First-principles data

CHCHCCHCH on the Co/Si-terminated (110) surface of CoSi2 by RPBE//rev-vdW-DF2 (remark: the same calculation in rev-vdW-DF2 missed its lab check) → energy of formation from CH4(g) and H2(g) 6.17 eV
atomic Si adsorbed on Si-terminated PtSi(011) (axes b < a < c) by optB88-vdW//rev-vdW-DF2 (remark: the same calculation in rev-vdW-DF2 missed its lab check) → energy of formation from SiH4(g) and H2(g) 0.16 eV
interstitial O in amorphous In-Ga-Zn oxide (In:Ga:Zn = 2:1:3), mean over sites, Fermi level at the conduction band minimum, against ½O2 by HSE06 (relaxed in HSE06) (remark: a learned potential made the glass; not checked against measurements, and a related check on crystals missed) → formation energy in charge state 0 0.78 eV, formation energy in charge state -1 0.45 eV, formation energy in charge state -2 -0.73 eV
near-interfacial C-site Si in the SiO2/4H-SiC(11-20) system, 3.7 Å into the 4H-SiC from interface 2, at a site bonded to 4 Si, Fermi level at the VBM of 4H-SiC, against Si and graphite by HSE06 (remark: one site in one model; includes a wider rearrangement of the stack; not converged with the cell's size; not checked against measurements) → defect formation energy in charge state +1 2.89 eV
Cl_i defect in amorphous Ga-Zn oxide, cation ratio Ga:Zn = 2:1, site where it sits as a chloride ion in charge state -1, Cl bonded to Zn at 2.29 Å and Ga at 2.42 Å, EF at the CBM, relative to ½Cl2 by r²SCAN (remark: a learned potential made the glass; not checked against measurements; one site in one model) → formation energy in charge state -1 -1.16 eV
surface-bound SiCH2CHCH2 on silicon-terminated NiSi2(111) by r²SCAN+rVV10//rev-vdW-DF2 (remark: the same calculation in rev-vdW-DF2 missed its lab check) → energy of formation from CH4(g), SiH4(g) and H2(g) 2.38 eV
one Cl atom replacing one O atom in amorphous In-Ga oxide (In:Ga atomic ratio 2:1), replacing O that was bonded to In at 2.16, 2.17, 2.25 and 2.30 Å, Fermi energy at the conduction band edge, with respect to ½Cl2 and ½O2 by HSE06 (relaxed in HSE06) (remark: a learned potential made the glass; not checked against measurements; one site in one model; may include the glass's own relaxation) → formation energy in charge state +1 1.90 eV, formation energy in charge state -1 4.25 eV
O vacancy near the Al2O3/cation-terminated In0.5Ga0.5As(001) interface, 0.0 Å into the amorphous Al2O3 from interface 2, the lower cation-terminated (001) face of In0.5Ga0.5As against Al2O3, at a site bonded to 1 Al + 1 Ga + 1 In, Fermi level at the VBM of In0.5Ga0.5As, against O2 molecules by HISS (remark: one site in one model; a lower structure may be missing; not checked against measurements) → defect formation energy in charge state +2 1.03 eV
Ru(CH3)Cl(CO)3 adsorbed on Ru(0001) by RPBE//rev-vdW-DF2 (remark: the same calculation in rev-vdW-DF2 missed its lab check) → formation energy with Ru(s), CH4(g), H2O(g), HCl(g) and H2(g) as reference species 5.17 eV
interstitial hydrogen near the interface between amorphous Al2O3 and the underlying amorphous SiO2, distance to interface 2 = 3.5 Å, in a-SiO2, CN(O) = 1 at q = +1, CN(Al) = 2 at q = -1, EF - E_VBM(a-Al2O3) = 0, μ referenced to H2 molecules by HISS (remark: one site in one model; not checked against measurements) → defect formation energy in charge state 0 2.27 eV
CHCHCH on the Al/Rh-terminated (110) surface of RhAl by rev-vdW-DF2 (remark: this method missed its lab check) → energy of formation from CH4(g) and H2(g) 3.74 eV
cyclo[C(CHC)CCCHCH]* on Ir(111) by rev-vdW-DF2 (remark: this method missed its lab check) → energy of formation from CH4(g) and H2(g) 8.11 eV
Mo(N(CH3)2)3 adsorbed on Si-terminated tetragonal MoSi2(112) precovered with 14.5 Si per nm², supercell area of 1.65 nm² by RPBE//rev-vdW-DF2 (remark: the same calculation in rev-vdW-DF2 missed its lab check on clean surfaces; the surface itself rearranges; an adsorbed state may be short-lived; the search may have missed a lower arrangement of the layer) → E_form using solid Mo and CH4, NH3 and H2 gases as references 8.20 eV, ΔΔE_ads vs. clean surface (positive = weaker binding) 1.86 eV
CH3NH on the Ni/Si-terminated (111) surface of NiSi by r²SCAN+rVV10//rev-vdW-DF2 (remark: the same calculation in rev-vdW-DF2 missed its lab check) → energy of formation from CH4(g), NH3(g) and H2(g) -0.23 eV
atomic O adsorbate on the TaSi2(10-12) surface with Si termination by rev-vdW-DF2 (remark: this method missed its lab check; the surface itself rearranges) → energy of formation from H2O(g) and H2(g) -1.49 eV
single F-for-O substitution in an amorphous InGaZnO4 model obtained by cooling at 3 K ps⁻¹, oxygen position formerly bound to gallium (1.85 Å) and zinc (2.03, 2.07, 2.09 Å), electron chemical potential at the CBM, atomic references ½F2 and ½O2 by DD-PBE0 (remark: a learned potential made the glass; not checked against measurements; one site in one model) → formation energy in charge state +1 -0.36 eV, formation energy in charge state -1 0.50 eV
peroxo defect of charge +2 arising from hole self-trapping in noncrystalline In-Zn oxide (In:Zn molar ratio 2:1), on atoms up to a few Å from a valence-band-edge O atom initially bound to In at 2.02 and 2.03 Å and to Zn at 2.34 Å, Fermi energy at the conduction band edge, with respect to the perfect film by r²SCAN (remark: a learned potential made the glass; not checked against measurements, and a related check on crystals missed; one site in one model; includes a lasting rearrangement of the glass; the holes would rather be in the valence band) → formation energy in charge state +2 1.91 eV
cyclo[C(O)CH2CH2CHCHCH2CH2CH] adsorbed on Cu(111) by RPBE//rev-vdW-DF2 (remark: the same calculation in rev-vdW-DF2 missed its lab check) → energy of formation from H2O(g), CH4(g) and H2(g) 11.01 eV
CoO(iPr-amd) adsorbed on Co(0001), iPr-amd: N,N'-diisopropylacetamidinate by optB88-vdW//rev-vdW-DF2 (remark: the same calculation in rev-vdW-DF2 missed its lab check) → formation energy with Co(s), CH4(g), NH3(g), H2O(g) and H2(g) as reference species 5.39 eV
CH2CH adsorbed on the Si-terminated (112) surface of tetragonal WSi2 by RPBE//rev-vdW-DF2 (remark: the same calculation in rev-vdW-DF2 missed its lab check) → energy of formation from CH4(g) and H2(g) 2.33 eV
Ti(NH)Br4 on the N/Ti-terminated (100) surface of TiN by rev-vdW-DF2 (remark: this method missed its lab check) → E_form using solid Ti and HBr, NH3 and H2 gases as references -8.38 eV
CHCHCH on Ni-terminated delta-Ni2Si(100) (axes b < a < c) by optB88-vdW//rev-vdW-DF2 (remark: the same calculation in rev-vdW-DF2 missed its lab check) → energy of formation from CH4(g) and H2(g) 3.22 eV
SiHF/RuSi(110) (CsCl-type, Ru/Si-terminated) by RPBE//rev-vdW-DF2 (remark: the same calculation in rev-vdW-DF2 missed its lab check) → energy of formation from HF(g), SiH4(g) and H2(g) -1.49 eV
Ta(CH3C(CH2)(CH3)N)(N(CH3)2)3 adsorbed on Al-terminated Al3Ta(110) by optB88-vdW//rev-vdW-DF2 (remark: the same calculation in rev-vdW-DF2 missed its lab check; some starts fell apart, so it may be short-lived) → E_form using solid Ta and CH4, NH3 and H2 gases as references 4.76 eV